Computed values

Compound  Space group  lab value  Functional  Result
cubic lead titanate  #221  PbTiO3 (distorted CaTiO3 type, P4mm): formation enthalpy = -286.5 kcal/mol (298 K)  GGA-PBE  ΔHf -2.27 eV/atom
rock-salt indium nitride  -  InN (P63mc): Debye temperature = 674 K (300 K)  GGA-PBEsol  longitudinal wave velocity of the polycrystalline aggregate 6.140 km/s; transverse elastic wave velocity in the polycrystal 3.516 km/s; Debye temperature from elastic constants 501.1 K; density of states within about 0.2 eV of the Fermi energy 0.022 states/eV per atom